clean TiN(100) surface, surface Ti atom (bonded to 5 N, and to F of the adsorbate; 0.1 Å below the adsorbate-free surface's top heavy atom) beside intact adsorbed CF3, coverage 0.86 per nm² / r²SCAN on r²SCAN+rVV10 geometries / ground-state Bader charge of Ti: 1.89 e / Q_Bader of Ti (final state, incl. core-hole charge): 1.52 e